First-principles data

We ran LDA on r²SCAN+rVV10 geometries on a freestanding Hf0.5Zr0.5O2 membrane with (100) faces and 6 cation layers, derived from the polar oIII polymorph (Pca2_1) (polar along c, Hf and Zr alternating plane by plane, 1×2 supercell, clean, 1 Mg replacing Hf and 1 missing O per 51 Å² cell, dopants placed in the subsurface cation layer of the face that had the lower vacuum level prior to doping) (remark: not checked against measurements) and found that its Mg solution energy with rocksalt MgO as source and monoclinic HfO2 as sink is 0.708 eV per Mg and its change in the vacuum-level step ΔE_vac due to doping (high-E_vac minus low-E_vac surface, labeled before doping) is -0.21 eV.